DFT results

IrAl2BiO8 (space group Cmmm), on the lattice of IrIn2BiO8 by HSE06 hybrid DFT => magnetic moment per atom 0.17 μ_B/atom
Cd$_2$N$_4$VW (space group P-6m2, hexagonal) by r2SCAN meta-GGA => magnetic moment per atom 0.11 μ_B/atom